First-principles data

## monoclinic ZrO2, N–N defect pair (N_O–N_O), charge +3, spin 1/2, on the O site with 3 Zr at a mean 2.09 Å and the O site with 3 Zr at a mean 2.09 Å, about C1 symmetry, nucleus: O with 4 Zr at 2.15 to 2.27 Å, 2.99 Å from the atom with the most spin
r2SCAN on HSE06 geometries results
remark: in a test radical the isotropic part was over 25% off the all-electron value
¹⁷O Fermi contact term: -3.80 MHz
A_dip(¹⁷O) (A∥ = A_iso + 2A_dip): -2.53 MHz

## alpha-Al2O3, C–Ca defect pair (C_Al–Ca_Al), charge -3, spin 1/2, about C1 symmetry, nucleus: O with 4 Al at 1.85 to 1.99 Å, 2.39 Å from the atom with the most spin
r2SCAN on HSE06 geometries results
remark: in a test radical the isotropic part was over 25% off the all-electron value
¹⁷O Fermi contact term: -22.7 MHz
A_dip(¹⁷O) (A∥ = A_iso + 2A_dip): -5.42 MHz

## monoclinic HfO2 (space group P21/c), In on Hf's site next to Ta on Hf's site, charge +1, spin 1/2, about C1 symmetry, nucleus: O with 3 Hf at 2.03 to 2.16 Å, 2.74 Å from the atom with the most spin
r2SCAN on HSE06 geometries results
remark: in a test radical the isotropic part was over 25% off the all-electron value
¹⁷O Fermi contact term: -13.5 MHz
A_dip(¹⁷O) (A∥ = A_iso + 2A_dip): -14.0 MHz